Simulation summary

## TiNbC (titanium niobium carbide) (No. 160)
MACE-MPA-0 (machine-learned potential) results
lowest optical phonon at the zone centre (negative if imaginary): 182.0 cm⁻¹

## B2 CaCd
DFT (PBEsol) results
remark: doubtful
mean Fermi velocity: 6.528 10⁵ m/s